Lu$_2$MgS$_4$ thiospinel, (100)-oriented surface; r2SCAN; surface energy: 0.68 J/m²
eitelite Na$_2$Mg(CO$_3$)$_2$, (01$\bar{1}$8)-oriented surface; r2SCAN; surface energy: 0.43 J/m²